We ran SCAN+rVV10 on Mg2SbN (space group R-3m) and found that its formation energy is -0.72 eV atom⁻¹.